Simulation summary

Calculations on a wurtzite ZnO (0001) slab model (space group P63mc, 6 cation layers, no substrate) (no adsorbates) with r2SCAN+rVV10 (remark: not checked against measurements; the relaxation didn't fully converge; it may have no barrier to the lower form; only metastable) yield a mean cation Bader charge in cation layer 1 (counted from the polarization's positive face) of 1.16 e, a mean cation Bader charge in cation layer 2 (counted from the polarization's positive face) of 1.25 e, a mean cation Bader charge in cation layer 3 (counted from the polarization's positive face) of 1.27 e, a mean cation Bader charge in cation layer 4 (counted from the polarization's positive face) of 1.27 e, a mean cation Bader charge in cation layer 5 (counted from the polarization's positive face) of 1.28 e and a mean cation Bader charge in cation layer 6 (counted from the polarization's positive face) of 1.33 e. With r2SCAN+rVV10, we obtain for a free-standing SnO2(110) thin film (rutile, P42/mnm, 4 cation layers) (2 by 1 cell, each surface having taken up 4 HF for every 43 Å²) (remark: not checked against measurements) a mean cation Bader charge in cation layer 1 (counted from the surface, mean of both faces) of 2.62 e and a mean cation Bader charge in cation layer 2 (counted from the surface, mean of both faces) of 2.60 e. With r2SCAN+rVV10, we obtain for a freestanding (100)-oriented tetragonal Hf0.5Zr0.5O2 (P42/nmc) thin film with a thickness of 8 cation layers (indexing cell: 3.6 × 3.6 × 5.2 Å, cation order: alternating Hf/Zr planes, NH3 coverage: 1 per 37 Å² cell on each face) (remark: not checked against measurements; it may have no barrier to the lower form; only metastable) a mean cation Bader charge in cation layer 1 (counted from the surface, mean of both faces) of 2.61 e, a mean cation Bader charge in cation layer 2 (counted from the surface, mean of both faces) of 2.68 e, a mean cation Bader charge in cation layer 3 (counted from the surface, mean of both faces) of 2.67 e and a mean cation Bader charge in cation layer 4 (counted from the surface, mean of both faces) of 2.68 e. With r2SCAN+rVV10, we obtain for a free-standing (101) film of 5 cation layers cut from polar orthorhombic (Pca21) ZrO2 (polar axis c, bare) (remark: not checked against measurements; it may have no barrier to the lower form; only metastable) a mean cation Bader charge in cation layer 1 (counted from the polarization's positive face) of 2.58 e, a mean cation Bader charge in cation layer 2 (counted from the polarization's positive face) of 2.65 e, a mean cation Bader charge in cation layer 3 (counted from the polarization's positive face) of 2.67 e, a mean cation Bader charge in cation layer 4 (counted from the polarization's positive face) of 2.67 e and a mean cation Bader charge in cation layer 5 (counted from the polarization's positive face) of 2.60 e. Calculations on a free-standing (10-10) film of 13 cation layers cut from α (corundum, R-3c) Ga2O3 (indexed on a 5.0 × 5.0 × 13.4 Å cell, bare) with r2SCAN+rVV10 (remark: not checked against measurements) yield a mean cation Bader charge in cation layer 1 (counted from the surface, mean of both faces) of 1.85 e, a mean cation Bader charge in cation layer 2 (counted from the surface, mean of both faces) of 1.96 e, a mean cation Bader charge in cation layer 3 (counted from the surface, mean of both faces) of 1.97 e, a mean cation Bader charge in cation layer 4 (counted from the surface, mean of both faces) of 1.97 e, a mean cation Bader charge in cation layer 5 (counted from the surface, mean of both faces) of 1.98 e and a mean cation Bader charge in cation layer 6 (counted from the surface, mean of both faces) of 1.98 e. With r2SCAN+rVV10, we obtain for a free-standing (111)-cut slab of CaF₂-type CeO2 (Fm-3m) containing 5 cation planes (each face with 2 extra O in peroxide form per 51 Å² surface cell) (remark: not checked against measurements) a mean cation Bader charge in cation layer 1 (counted from the surface, mean of both faces) of 2.37 e, a mean cation Bader charge in cation layer 2 (counted from the surface, mean of both faces) of 2.39 e and a mean cation Bader charge in cation layer 3 (counted from the surface, mean of both faces) of 2.39 e. With r2SCAN+rVV10, we obtain for a free-standing (110) film of 4 cation layers cut from α-PbO2-type (Pbcn) GeO2 (indexed on a 4.3 × 5.3 × 4.8 Å cell, with 2 H2O taken up on each face per 33 Å² cell) (remark: not checked against measurements) a mean cation Bader charge in cation layer 1 (counted from the surface, mean of both faces) of 2.57 e and a mean cation Bader charge in cation layer 2 (counted from the surface, mean of both faces) of 2.59 e.